First-principles data

The (0 1 0) surface of Sr2FeCrO5 (Pmc21, no. 26) was studied in the study of adsorption in HSE06+D4 (starting from r2SCAN's structures), where its adsorption energy of H by HSE06+D4 equals -1.02 eV.

Within the study of adsorption in HSE06+D4 (starting from r2SCAN's structures), the (0 0 1) surface of TaW2Al (P4/nmm, no. 129) is found to have an adsorption energy of H by HSE06+D4 of -0.33 eV.

Within the study of adsorption in HSE06+D4 (starting from r2SCAN's structures), the (0 0 1) surface of Rh2Pt8Si5 (I4/mmm, no. 139) is found to have an adsorption energy of H by HSE06+D4 of -0.47 eV, an adsorption energy of S by HSE06+D4 of -0.94 eV and an adsorption energy of H less that of S by HSE06+D4 of 0.47 eV.

The (1 1 1) surface of Co7NiSi16 (Fm-3m, no. 225) was studied in the study of adsorption in HSE06+D4 (starting from r2SCAN's structures) (remark: on one of two sides that nearly tie), where its adsorption energy of H by HSE06+D4 equals -0.69 eV, its adsorption energy of S by HSE06+D4 equals -1.37 eV and its adsorption energy of H less that of S by HSE06+D4 equals 0.68 eV.

Within the study of adsorption in HSE06+D4 (starting from r2SCAN's structures), the (0 0 1) surface of Li3BiSn2O8 (P43212, no. 96) is found to have an adsorption energy of H by HSE06+D4 of -2.50 eV.

The (0 0 1) surface of Hf17Ge18 (P21, no. 4) was studied in the study of adsorption in HSE06+D4 (starting from r2SCAN's structures), where its adsorption energy of H by HSE06+D4 equals -0.56 eV, its adsorption energy of N by HSE06+D4 equals -1.24 eV and its adsorption energy of H less that of N by HSE06+D4 equals 0.68 eV.

The (0 0 1) surface of Zr2CuBi3 (P-4m2, no. 115) was studied in the study of adsorption in HSE06+D4 (starting from r2SCAN's structures), where its adsorption energy of H by HSE06+D4 equals -0.46 eV, its adsorption energy of S by HSE06+D4 equals -1.20 eV and its adsorption energy of H less that of S by HSE06+D4 equals 0.74 eV.

The (1 1 0) surface of Ni2Sn5 (I4/m, no. 87) was studied in the study of adsorption in HSE06+D4 (starting from r2SCAN's structures), where its adsorption energy of H by HSE06+D4 equals 0.08 eV.

The (110) surface of zinc-blende BP (F-43m) (slab: large) was studied in the study of adsorption in HSE06+D4 (starting from r2SCAN's structures), where its adsorption energy of H by HSE06+D4 equals -0.32 eV.

Within the study of adsorption in HSE06+D4 (starting from r2SCAN+rVV10's structures), the (0 1 0) surface of Bi4Se3S3 (Pmc21, no. 26) (remark: at this coverage) is found to have an adsorption energy of H by HSE06+D4 of 0.64 eV.

Within the study of adsorption in HSE06+D4 (starting from r2SCAN's structures), the (010) surface of LiSr2Zn2GaN4 (Cm) is found to have an adsorption energy of H by HSE06+D4 of -1.47 eV.

The (01-12) surface of MgCd2O3 (P-3m1, no. 164) (slab: large) was studied in the study of adsorption in HSE06+D4 (starting from r2SCAN's structures) (remark: at this coverage), where its adsorption energy of H by HSE06+D4 equals -0.18 eV.

The (0 0 1) surface of Zr3In (I4/mmm, no. 139) was studied in the study of adsorption in HSE06+D4 (starting from r2SCAN's structures), where its adsorption energy of H by HSE06+D4 equals -1.31 eV.

Within the study of adsorption in HSE06+D4 (starting from r2SCAN's structures), the (1 0 1) surface of Li2Sr4MgZn3Ga2N8 (P1, no. 1) (slab: large) (remark: on one of two sides that nearly tie; at this coverage) is found to have an adsorption energy of H by HSE06+D4 of -0.76 eV.

The (1 0 0) surface of Mg3WN4 (I-43m, no. 217) (slab: large) was studied in the study of adsorption in HSE06+D4 (starting from r2SCAN's structures), where its adsorption energy of H by HSE06+D4 equals 0.02 eV.

Within the study of adsorption in HSE06+D4 (starting from r2SCAN's structures), the (1 0 1) surface of Mg4CdO5 (C2/m, no. 12) is found to have an adsorption energy of H by HSE06+D4 of 0.59 eV.

Within the study of adsorption in HSE06+D4 (starting from r2SCAN's structures), the (2 0 1) surface of KBa3Cu8S8 (Pm, no. 6) is found to have an adsorption energy of H by HSE06+D4 of -0.51 eV, an adsorption energy of CH3 by HSE06+D4 of 0.25 eV and an adsorption energy of H less that of CH3 by HSE06+D4 of -0.76 eV.

Within the study of adsorption in HSE06+D4 (starting from r2SCAN's structures), the (0 0 1) surface of Cu4Au2Te (P4/nmm, no. 129) is found to have an adsorption energy of H by HSE06+D4 of 1.06 eV, an adsorption energy of CO by HSE06+D4 of -0.71 eV and an adsorption energy of H less that of CO by HSE06+D4 of 1.77 eV.

Within the study of adsorption in HSE06+D4 (starting from r2SCAN's structures), the (10-11) surface of Ni3In2Ge (P6/mmm) is found to have an adsorption energy of H by HSE06+D4 of -0.27 eV, an adsorption energy of S by HSE06+D4 of -1.26 eV and an adsorption energy of H less that of S by HSE06+D4 of 0.99 eV.

The (1 1 2) surface of WNi3 (I4/mmm, no. 139) was studied in the study of adsorption in HSE06+D4 (starting from r2SCAN's structures), where its adsorption energy of H by HSE06+D4 equals -1.08 eV, its adsorption energy of Cl by HSE06+D4 equals -2.26 eV and its adsorption energy of H less that of Cl by HSE06+D4 equals 1.18 eV.

The (0001) surface of CuS (P-3m1) was studied in the study of adsorption in HSE06+D4 (starting from r2SCAN's structures), where its adsorption energy of H by HSE06+D4 equals -1.31 eV.

The (010) surface of LiCuSnS3 (Cc) (slab: large) was studied in the study of adsorption in HSE06+D4 (starting from r2SCAN's structures), where its adsorption energy of H by HSE06+D4 equals 0.52 eV.

Within the study of adsorption in HSE06+D4 (starting from r2SCAN's structures), the (11-20) surface of BaOsF6 (R-3, no. 148) (slab: large) is found to have an adsorption energy of H by HSE06+D4 of 0.16 eV.

The (2 1 0) surface of MgNiAs (Pnma, no. 62) was studied in the study of adsorption in HSE06+D4 (starting from r2SCAN+rVV10's structures), where its adsorption energy of H by HSE06+D4 equals -0.31 eV.